First-principles data

transition-state theory on r2SCAN+rVV10 run on aminated monoclinic HfO2(001), with 3.8 bridging NH2 and 3.8 bridging OH per nm², reaction N-H* + MoO2Cl2 → N-MoO2Cl* + HCl, 1.06 nm² cell, gas at 10 Pa (remark: this method missed its lab check on sticking probabilities; a higher saddle may lie on the way; the slab has a lower form) finished: Arrhenius parameter Ea for the rate constant from the adsorbed state at 250 °C = 0.95 eV, log10 of the attempt frequency for reaction from the adsorbed state in s⁻¹ at 250 °C = 12.5, log10 of the first-order rate constant for reaction of the adsorbed species, in s⁻¹, at 250 °C = 3.4, log10 of the backward rate constant (s⁻¹) at 250 °C = 8.9, log10 γ (γ = reaction probability per collision) at 250 °C = 0.0